Calculated properties

| Compound | Space group | Theory | Remark | Directionally averaged hole effective mass (harmonic mean) [m0] |
|---|---|---|---|---|
| RaSrSe2 | R-3m, rhombohedral | r2SCAN+SOC | - | 0.465 |
| AgTlTe | P4/nmm | PBEsol | doubtful | 0.391 |